First-principles data

compound	symmetry	case	method	remark	result
Rb2IrO2F4	C2/m	(110) surface, 15.5 Å film	r2SCAN	-	IP 4.38 eV
NdSBr	P21/c	-	TM	-	magnetic moment 1.00 Bohr magnetons per atom
Y2VAsO8	I-4m2	(100) slab, 10.6 Å film	PBEsol	-	electron affinity χ 4.20 eV
FeMnCo2Ni8	P-31m	-	PBEsol	-	bulk elastic modulus 215 GPa
In3Ga3Al2Sb8	Cm	neutral Sb vacancy (next to 4 Ga), 48-atom cell, from the pure elements	PBEsol	doubtful	E_form 2.73 eV
Ag3Cu4	Cm	(010) slab, 6.9 Å film	PBEsol	-	surface energy 1.46 J/m^2
LaRu2Zn2C	P4/mmm	-	SOGGA	-	density of states N(E) averaged over approximately EF ± 0.4 eV 0.496 states/eV per atom
La2ScPdO6	C2/m	-	r2SCAN	-	density of states N(E) averaged over approximately EF ± 0.4 eV 0.249 states/eV per atom
Mg4CdZnSe6	P2/m	neutral missing Se atom (VSe) (site 4 of 4), 24-atom cell, from the pure elements	r2SCAN	doubtful	E_form 4.23 eV
Zn2GaPN4	I-4	-	HSE06	-	calculated direct gap Eg,dir 4.413 eV; harmonic mean of the directional hole effective masses 0.991 m0
SrPb2Te2Se	C2	-	BLYP	doubtful: it includes the strain energy of another functional's geometry	alloy formation enthalpy from the Immm parent compounds SrPb2Te3 and SrPb2Se3 14.34 meV atom⁻¹
Ta2CrS5Se	Cm	substitutional Bi on the Se site (BiSe), 1 in 4	HSE06+D3(BJ)	-	density of states N(E) averaged over approximately EF ± 0.4 eV 0.176 states/eV per atom; net magnetic moment of the simulation cell (spin only) 7 μ_B; largest local spin magnetic moment μ_spin 2.752 μ_B
NbWMo	-	(110)-oriented slab, about 8 Å thick ({10-10} on the underlying hexagonal axes), with Co for the outermost W	HSE06	-	density of states N(E) averaged over approximately EF ± 0.2 eV 0.584 states/eV per atom
Ga3AlNAs3	Pmm2	substitutional Ti on the Ga site (TiGa) (site 3 of 3), 1 in 12	HSE06	-	calculated largest spacing between adjacent energy levels near the Fermi level 0.665 eV; calculated E_LUMO − E_HOMO 0.665 eV; net magnetic moment of the simulation cell (spin only) 1 μ_B; largest local spin magnetic moment μ_spin 0.671 μ_B
Nb4FeP	P4/mcc	neutral P-on-Fe antisite, 24-atom cell, from the pure elements	r2SCAN	-	E_form -3.50 eV
MgCd2ZnO4	C2/m	neutral Cd antisite on the Zn site (CdZn), 32-atom cell	TASK	-	calculated largest spacing between adjacent energy levels near the Fermi level 1.880 eV; calculated E_LUMO − E_HOMO 1.880 eV